Simulation summary

1. RbGaSnTe3 [Cmcm]: r2SCAN+rVV10 band centre from the Fermi level (filled shells, Sn 5s) -5.96 eV, electrons per atom (filled shells, Sn 5p) 1.9, electrons per atom (filled shells, Te 5s) 1.7, band centre from the Fermi level (filled shells, Te 5s) -11.31 eV, electrons per atom (filled shells, Te 5p) 4.5, band centre from the Fermi level (filled shells, Te 5p) -2.74 eV
2. V3Ru4Ge [R-3m]: r2SCAN elastic constant (C11) 397 GPa, elastic constant (C12) 172 GPa, elastic constant (C13) 173 GPa, elastic constant (C33) 425 GPa, elastic constant (C44) 105 GPa, elastic constant (C14) -13.4 GPa
3. Rb3YPu2O9 [P3m1]: r2SCAN energy above hull 51 meV/atom, cohesive energy 5.27 eV/atom, density 6.81 g/cm³, formation energy with spin-orbit coupling -2.771 eV/atom
4. NaCa2HgF8 [Pmmm]: r2SCAN energy above hull 68 meV/atom, cohesive energy 4.07 eV/atom, density 4.66 g/cm³, formation energy with spin-orbit coupling -3.011 eV/atom
5. ZrTaNi2 [Amm2]: r2SCAN mean Bader charge (Zr) 1.54 e, mean Bader charge (Ta) 1.00 e, mean Bader charge (Ni) -1.27 e
6. Ti2MoB2 [P4/mbm]: r2SCAN elastic constant (C11) 467 GPa, elastic constant (C12) 128 GPa, elastic constant (C13) 117 GPa, elastic constant (C33) 401 GPa, elastic constant (C44) 167 GPa, elastic constant (C66) 158 GPa
7. cryolite-type Na3CuF6 [P21/c]: r2SCAN electrons per atom (filled shells, Cu 3d) 8.7, band centre from the valence band top (filled shells, Cu 3d) -3.03 eV, electrons per atom (filled shells, F 2p) 5.7, band centre from the valence band top (filled shells, F 2p) -1.70 eV
8. LaCo3 [R-3m]: r2SCAN electrons per atom (filled shells, La 5d) 2.3, band centre from the Fermi level (filled shells, La 5d) -2.33 eV, electrons per atom (filled shells, La 4f) 0.2, band centre from the Fermi level (filled shells, La 4f) -1.86 eV, electrons per atom (filled shells, Co 3d) 7.7, band centre from the Fermi level (filled shells, Co 3d) -2.68 eV
9. LiBr7 [P-1]: r2SCAN+rVV10 elastic constant (C45) -0.8 GPa, elastic constant (C46) 0.4 GPa, elastic constant (C56) 0.3 GPa
10. LiTaO3 [P4/mbm]: r2SCAN cohesive energy with spin-orbit coupling 6.36 eV/atom
11. LiMg2InTe4 [I-42m]: r2SCAN+rVV10 formation energy -0.88 eV per atom
12. CoFeAlO4 [P4122]: HSE06 calculated least direct gap 3.22 eV
13. Sn5SbSe4 [I4/m]: r2SCAN+rVV10 mean interband ε2 from 800 to 2500 nm 28
14. RhZn3 [I4/mmm]: r2SCAN plasma frequency 4.95 eV, rms Fermi velocity 6.19 ×10⁵ m/s, resistivity times mean free path 13.4 ×10⁻¹⁶ Ω m², lowest plasma frequency 4.33 eV, highest plasma frequency 5.24 eV, resistivity times mean free path along best axis 12.0 ×10⁻¹⁶ Ω m²
15. KThCu2P2 [P-3m1]: r2SCAN formation energy -0.82 eV per atom
16. ordered Ba0.5Ca0.5Te [P63/mmc]: HSE06 calculated least direct gap 2.86 eV, calculated band gap with spin-orbit coupling 1.88 eV, calculated least direct gap with spin-orbit coupling 2.70 eV
17. TbFe4Al8 [I4/mmm]: r2SCAN (remark: metallic, and in good metals electrons carry most of the heat) bulk over shear modulus 1.34, longitudinal sound speed 6.74 km/s, transverse sound speed 4.13 km/s, mean sound speed 4.55 km/s, Debye temperature 555 K, minimum lattice thermal conductivity 1.4 W/(m K)
18. Ba2Pt4AuAs3 [P-4m2]: r2SCAN electrons per atom (filled shells, As 4s) 1.7, band centre from the Fermi level (filled shells, As 4s) -11.54 eV, electrons per atom (filled shells, As 4p) 3.7, band centre from the Fermi level (filled shells, As 4p) -4.04 eV
19. Ba3AuIn3 [C2/m]: r2SCAN nearest neighbours (Au–In) 2.90 Å, nearest neighbours (In–In) 3.15 Å, nearest neighbours (Ba–Au) 3.37 Å, nearest neighbours (Ba–In) 3.59 Å
20. SrRh3Si2 [P6/mmm]: r2SCAN absorption of a small sphere in water (400 to 700 nm) 23 μm²/μm³, absorption of a small sphere in water (700 to 1350 nm) 4.1 μm²/μm³
21. PtPSe4 [C2/m]: r2SCAN+rVV10 absorption of a small sphere in water (400 to 700 nm) 7.6 μm²/μm³, absorption of a small sphere in water (700 to 1350 nm) 3.1 μm²/μm³
22. europium disilicide (EuSi2) [I41/amd]: r2SCAN largest spin moment within a sphere 6.73 μB
23. Na3MnRh3O8 [R-3m]: r2SCAN+U shifted to the HSE06 gap refractive index at 589 nm (across c) 2.65, refractive index at 589 nm (along c) 2.12
24. C12H24INaO6 [R-3]: r2SCAN+rVV10 electron density of states mass 1.0 m_e, effective density of conduction states at 300 K 2.5e+19 per cm³, distance to the next conduction band 0.24 eV, hole mass 24 m_e, hole density of states mass 21 m_e, effective density of valence states at 300 K 2.4e+21 per cm³
25. La3MnAlS7 [P63]: r2SCAN hole mass (in the ab plane) 5.2 m_e, hole mass (along c) 5.2 m_e
26. Cs7Nb(SO4)6 [R-3]: r2SCAN energy above hull 0.0 meV/atom, cohesive energy 4.52 eV/atom, density 3.54 g/cm³
27. Nb5Si3B [P63/mcm]: r2SCAN mean interband ε2 from 800 to 2500 nm 46
28. La2CoSi [P21/m]: r2SCAN magnetic moment 0.00 μB per atom
29. AgMg(SO4)2 [C2/m]: r2SCAN elastic constant (C46) 61.2 GPa
30. KAm2NbO6 [C2/m]: HSE06 calculated band gap 2.95 eV
31. Ca3SiO4Cl2 [P21/c]: r2SCAN electron density of states mass 0.61 m_e, effective density of conduction states at 300 K 1.2e+19 per cm³, distance to the next conduction band 0.12 eV, hole mass 3.0 m_e, hole density of states mass 5.0 m_e, effective density of valence states at 300 K 2.8e+20 per cm³
32. C10H4I2O3 [P-1]: r2SCAN+rVV10 electron density of states mass 4.8 m_e, effective density of conduction states at 300 K 2.6e+20 per cm³, distance to the next conduction band 0.10 eV, hole mass 2.7 m_e, hole density of states mass 4.7 m_e, effective density of valence states at 300 K 2.6e+20 per cm³